- amorphous silicon oxycarbide with 9% C and no H (modelled as Si42C10O64), one triplet O2 molecule: rev-vdW-DF2 on r2SCAN+rVV10 geometries (remark: not checked against measurements; the glass is a bond-switching model; the search can miss sites where the gas takes an electron or reacts; in some cells the barrier is only a lower bound for its path) overall permeation barrier along the optimal minimum-energy path (MEP) through the glass, referenced to the isolated gas species (5-cell median) 0.49 eV, median diffusion barrier over 5 cells (highest point on the lowest-barrier path through the glass, relative to the lowest-energy site) 0.78 eV
- organosilicate glass (SiCOH) with one methyl group to three Si (modelled as Si30C10O55H30), one CH4 molecule: PBE0-D3(BJ) on r2SCAN+rVV10 geometries (remark: not checked against measurements; the glass is a bond-switching model; in some cells a lower path may be missing) overall permeation barrier along the optimal minimum-energy path (MEP) through the glass, referenced to the isolated gas species (5-cell median) 0.57 eV, median diffusion barrier over 5 cells (highest point on the lowest-barrier path through the glass, relative to the lowest-energy site) 0.92 eV
- a-SiC:H with 42 at.% H (modeled as Si40C44H60), one H2O molecule, at one cell's bottleneck, centred 1.59 Å from the nearest atom of the undisturbed glass, closest contact H to H 1.77 Å: r2SCAN+rVV10 (remark: not checked against measurements; the glass is a bond-switching model; what the saddle joins is unconfirmed; the barrier is only a lower bound for its path; a lower path may be missing) activation energy for permeation, from the gas phase to the top of the easiest path through the glass 0.41 eV, energy barrier for diffusion along the easiest path through the glass (highest point minus lowest-energy site) 0.83 eV, ZPE correction to the activation energy of permeation 0.07 eV
- 7 at.% F-doped silica glass (SiOF) modeled as Si36F8O68, one HCl molecule: r2SCAN on r2SCAN+rVV10 geometries (remark: not checked against measurements; the glass is a bond-switching model) overall permeation barrier along the optimal minimum-energy path (MEP) through the glass, referenced to the isolated gas species (5-cell median) 0.88 eV, median diffusion barrier over 5 cells (highest point on the lowest-barrier path through the glass, relative to the lowest-energy site) 1.04 eV
- amorphous phase of SiO2, one Ne atom, at one cell's bottleneck, in a ring of 9 Si and 9 O atoms, centred 2.22 Å from the nearest atom of the undisturbed glass, closest contact Ne to O 2.41 Å: PBE0-D3(BJ) on r2SCAN+rVV10 geometries (remark: not checked against measurements; a learned potential made the glass) activation energy for permeation, from the gas phase to the top of the easiest path through the glass 0.42 eV, energy barrier for diffusion along the easiest path through the glass (highest point minus lowest-energy site) 0.47 eV
- organosilicate glass (SiCOH) with CH3/Si = 2/3 (Si27C18O45H54 model), one N2 molecule: PBE0-D3(BJ) on r2SCAN+rVV10 geometries (remark: not checked against measurements; the glass is a bond-switching model; in some cells the top is approximate, as no saddle converged, or the gas only turns or shifts at the saddle, or what the saddle joins is unconfirmed, or one of the path's saddles is unconfirmed, so the barrier may be too low) overall permeation barrier along the optimal minimum-energy path (MEP) through the glass, referenced to the isolated gas species (5-cell median) 0.17 eV, median diffusion barrier over 5 cells (highest point on the lowest-barrier path through the glass, relative to the lowest-energy site) 0.39 eV
- amorphous phase of Al2O3, one Ne atom, at one cell's bottleneck, in a ring of 6 Al and 6 O atoms, centred 0.68 Å from the nearest atom of the undisturbed glass, closest contact Ne to O 2.17 Å: r2SCAN+rVV10 (remark: not checked against measurements; a learned potential made the glass; bonds of the glass change) activation energy for permeation, from the gas phase to the top of the easiest path through the glass 3.44 eV, energy barrier for diffusion along the easiest path through the glass (highest point minus lowest-energy site) 3.29 eV, ZPE correction to the activation energy of permeation 0.04 eV
- amorphous SiOCN (hydrogen content 11 at.%, cell composition Si40O40N18C10H14), one NH3 molecule, at one cell's bottleneck, in a ring of 8 Si, 2 C, 1 N and 5 O atoms, centred 2.22 Å from the nearest atom of the undisturbed glass, closest contact H to N 1.91 Å: PBE0-D3(BJ) on r2SCAN+rVV10 geometries (remark: not checked against measurements; the glass is a bond-switching model) activation energy for permeation, from the gas phase to the top of the easiest path through the glass 0.37 eV, energy barrier for diffusion along the easiest path through the glass (highest point minus lowest-energy site) 1.27 eV
- Si36N22C28H54 model of a-SiCN:H at 39 at% H, one HCl molecule, at one cell's bottleneck, in a ring of 9 Si, 6 C and 3 N atoms, centred 2.03 Å from the nearest atom of the undisturbed glass, closest contact H to C 1.95 Å: r2SCAN+rVV10 (remark: not checked against measurements; the glass is a bond-switching model; for the intact gas, which may also react with the glass; the top is approximate, as no saddle converged) activation energy for permeation, from the gas phase to the top of the easiest path through the glass 0.56 eV, energy barrier for diffusion along the easiest path through the glass (highest point minus lowest-energy site) 0.94 eV, ZPE correction to the activation energy of permeation 0.05 eV
- organosilicate glass (SiCOH) with CH2 as a quarter of its bridges (modelled as Si32C16O48H32), one Xe atom: PBE0-D3(BJ) on r2SCAN+rVV10 geometries (remark: not checked against measurements; the glass is a bond-switching model) overall permeation barrier along the optimal minimum-energy path (MEP) through the glass, referenced to the isolated gas species (5-cell median) 1.37 eV, median diffusion barrier over 5 cells (highest point on the lowest-barrier path through the glass, relative to the lowest-energy site) 1.62 eV
- organosilica glass (SiCOH) with equimolar CH3 and Si (model composition Si22C22O33H66), one NH3 molecule, at one cell's bottleneck, centred 1.79 Å from the nearest atom of the undisturbed glass, closest contact H to H 2.21 Å: r2SCAN+rVV10 (remark: not checked against measurements; the glass is a bond-switching model; what the saddle joins is unconfirmed; the barrier is only a lower bound for its path; a lower path may be missing) activation energy for permeation, from the gas phase to the top of the easiest path through the glass 0.00 eV, energy barrier for diffusion along the easiest path through the glass (highest point minus lowest-energy site) 0.47 eV, ZPE correction to the activation energy of permeation 0.06 eV
- hydrogenated amorphous silicon, with 10% H (modelled as H12Si108), one HF molecule, at one cell's bottleneck, in a ring of 7 Si atoms, centred 1.93 Å from the nearest atom of the undisturbed glass, closest contact H to Si 1.87 Å: rev-vdW-DF2 on r2SCAN+rVV10 geometries (remark: not checked against measurements; a learned potential made the glass; for the intact gas, which may also react with the glass) activation energy for permeation, from the gas phase to the top of the easiest path through the glass 2.36 eV, energy barrier for diffusion along the easiest path through the glass (highest point minus lowest-energy site) 2.75 eV